{"compound": "V2O5", "space_group": "P4/n", "system": "element: Li", "method": "r²SCAN", "specific capacity Q at full Li insertion [mAh/g]": 72}
{"compound": "cation-ordered rocksalt Li3NbO4", "system": "element: Li", "method": "r²SCAN", "specific capacity Q at full Li insertion [mAh/g]": 214}
{"compound": "V7O8", "space_group": "I-42m", "system": "element: Li", "method": "derived from the filling of voids (a learned potential's choice of filling)", "specific capacity Q at full Li insertion [mAh/g]": 55}
{"compound": "Nb4O5", "space_group": "Cmmm", "system": "element: Li", "method": "r²SCAN", "specific capacity Q at full Li insertion [mAh/g]": 115}